DFT results

Calculations on Zr2SSe3 (P-3m1) with rVV10 yield a formation energy per atom of -1.41 eV per atom.